PBE+D3(BJ) gives a (1 1 0)-oriented zinc blende gallium antimonide surface (F4̄3m, #216) (11.0 Å slab) an EA of 4.07 eV. Measurements on it find an electron affinity of 4.06 eV (single crystal, (110) face, photoelectric threshold minus gap).
DFT-r2SCAN gives a (1 0 0)-oriented Ag₂GeS₃ surface (Cmc2₁, #36) (17.5 Å slab) an EA of 4.50 eV.
DFT-PBE gives a sheet of Ga2SeS (P63mc) (4 layers) (remark: doubtful) an EA of 4.73 eV.
HSE06@PBE predicts that a thin film exposing the (0001) face of Si₃N₄ (silicon nitride) (about 7 Å thick, with phosphorus in place of the outermost nitrogen) has an EA of 3.90 eV.
DFT-PBE gives a (0 1 0)-oriented Zn₃CdO₄ surface (Cm, #8) (5.0 Å slab) an EA of 4.33 eV.
PBE+D3 gives the (10-10) surface of wurtzite InP (P63mc) (7.1 Å film) an EA of 3.78 eV. In experiments on InP (cubic, F-43m), the electron affinity is 4.38 eV.
DFT-PBE predicts that a freestanding sheet of GaAl₅Se₆ (remark: doubtful) has an EA of 3.68 eV.
DFT-PBEsol gives a (0 1 0)-oriented Cd₃MgS₂Se₂ surface (Cm, #8) (10.5 Å slab) an EA of 4.25 eV.
DFT-PBE predicts that the (010) surface of M-type LuTaO4 (C2/c) (10.9 Å film) has an EA of 3.54 eV.
DFT-PBE predicts that the (001) surface of ZnBi2O6 (P42/mnm) (19.9 Å film) has an EA of 6.72 eV.
HSE06@PBE predicts that a freestanding sheet of MoSTe (P6₃mc, #186) (1-layer-thick film) (remark: doubtful) has an EA of 2.95 eV.
DFT-PBE gives a (0 0 1)-oriented rock salt scandium mononitride surface (11.3 Å slab) an EA of 3.52 eV.
DFT-HSE06 predicts that a freestanding sheet of InSbTe₃ (remark: doubtful) has an EA of 4.41 eV.
HSE06@PBE predicts that a (1 1 0)-oriented surface of RbBr (rubidium bromide) (Pm3̄m, #221) (11.2 Å slab) has an EA of 1.12 eV.
DFT-PBEsol gives a (0 0 1)-oriented surface of YNbO₄ (yttrium niobate) (P2/c, #13) (7.9 Å slab) an EA of 3.65 eV.
HSE06@PBE predicts that a neutral As-on-In antisite (next to 1 As and 5 Br) in a sheet of Bi2In2As3Br3 (20-atom cell) (remark: doubtful) has an EA of 4.67 eV.
DFT-r2SCAN predicts that a (112̄0)-oriented AgLaO₂ surface (P6₃/mmc, #194) (9.6 Å slab) has an EA of 1.53 eV.
DFT (LDA) predicts that a (1 0 0)-oriented ZnMgO₂ surface (Pmn2₁, #31) (9.9 Å slab) has an EA of 4.10 eV.
HSE03 gives a neutral selenium monovacancy in a sheet of WSe₂ (tungsten diselenide) (36 atoms per supercell) (remark: doubtful) an EA of 3.84 eV.
DFT-PBEsol predicts that the (110) surface of zinc-blende CdSe (F-43m) (8.8 Å film) has an EA of 4.36 eV. In the lab, CdSe (hexagonal, P63mc) shows an electron affinity of 4.95 eV.
DFT (LDA) gives a (1 1 0)-oriented surface of HgTe (mercuric telluride) (F4̄3m, #216) (9.4 Å slab) an EA of 4.08 eV. In experiments on HgTe (F-43m), the electron affinity is 5.5 eV.
DFT (LDA) gives the (11-20) surface of InGaN2 (P3m1) (6.7 Å film) an EA of 4.96 eV.
HSE06@PBE gives a (112̄0)-oriented surface of Ga₂S₃ (gallium sesquisulfide) (R3̄c, #167) (6.2 Å slab) an EA of 4.73 eV.
DFT-r2SCAN gives a (0 0 1)-oriented Li₂HOI surface (Pnma, #62) (13.2 Å slab) an EA of 1.67 eV.
RPBE gives the (100) surface of PbSbO2Br (I4mm) (7.9 Å film) an EA of 3.46 eV.
DFT (LDA) gives a (0 1 0)-oriented surface of HfZrO₄ (HZO) (P2₁/m, #11) (3.6 Å slab) an EA of 2.80 eV.
DFT-PBEsol predicts that a (1 0 0)-oriented surface of Nb₂O₅ (niobia) (Pmmn, #59) (9.5 Å slab) has an EA of 4.32 eV. Experiment gives Nb2O5 (phase not stated) an electron affinity of 4.33 eV.
HSEsol predicts that the (010) surface of Na2Ag3Cl5 (C2/m) (3.9 Å film) has an EA of 2.52 eV.
PBE+D3(BJ) predicts that a sheet of Sb2Te3 (R-3m) (3 layers) has an EA of 4.27 eV.
vdW-DF-C09 gives a (101̄0)-oriented AlGa₅N₆ surface (P31m, #157) (4.8 Å slab) an EA of 4.18 eV.
HSE06@PBE predicts that a (0 0 1)-oriented silicon-I surface (21.8 Å film with H-terminated surfaces) has an EA of 3.72 eV.
HSE06@PBE predicts that a freestanding sheet of MoWS₃Se (Cm, #8) (1-layer-thick film) (remark: doubtful) has an EA of 3.80 eV.